First-principles data

We ran r²SCAN on KAl2SbO6 [P1, No. 1] and found that its crystallographic density Dx is 4.40 g/cm^3, its E_hull (compound itself excluded from the hull) is 12 meV atom⁻¹ and its cohesive energy is 5.30 eV atom⁻¹.
We ran r²SCAN on Sr6(O2)7 [C2/m, No. 12] and found that its enthalpy of formation is -1.86 eV atom⁻¹.
We ran r²SCAN on the (101) face of triiron tetraselenide [C2/m, No. 12] and found that its surface formation energy is 0.05 J m⁻².
We ran r2SCAN+rVV10 on Au2UTe6 [C2/m] and found that its average volume per atom is 27.8 Å^3/atom.
When Nb15Fe16Sb16 [I-43m, No. 217] is calculated with PBEsol, the enthalpy of formation is -0.33 eV atom⁻¹.
We ran r²SCAN on ScAlTiO5 [Pbca] and found that its enthalpy of formation is -3.46 eV atom⁻¹.
We ran r2SCAN+rVV10 on CeCoPN [P4/nmm] and found that its enthalpy of formation is -1.32 eV atom⁻¹.
When Ba7Ti6Si(BO3)14 [R-3c, No. 167] is calculated with r2SCAN+rVV10, the crystallographic density Dx is 4.25 g/cm^3 and the cohesive energy is 6.75 eV atom⁻¹.
We ran r²SCAN on Nb6Mn6Ge3SiBAs [P3, No. 143] and found that its modulus of rigidity (G) is 98 GPa and its Young's modulus E is 245 GPa.
We ran r²SCAN on the (11-20) surface of MnCo3 [P63/mmc] (remark: perhaps lowered by a distortion) and found that its surface formation energy is 1.27 J m⁻².
We ran r²SCAN on Fe5Be19Al5B [R3m, No. 160] and found that its average volume per atom is 8.9 Å^3/atom.
We ran r²SCAN on LiZnGe3 [Pmc21, No. 26] (temperature: 800, phases: both) (remark: with its light atoms made heavier) and found that its average atomic diffusion coefficient in the melt at 800 K from ab initio molecular dynamics is 1.3 10⁻⁵ cm²/s.
When InMoO3 [R3c] is calculated with r2SCAN+U, the average volume per atom is 12.5 Å^3/atom.
We ran r2SCAN+rVV10 on Cu3Ga5P2Se6 [I-43m] and found that its incompressibility is 77 GPa.
When the (0001) surface of akimotoite (MgSiO3) [R-3] is calculated with r²SCAN, the IP is 5.22 eV.
When Zn2OSe [P21, No. 4] is calculated with r2SCAN+rVV10, the total magnetic moment per atom is 0.00 μB/atom.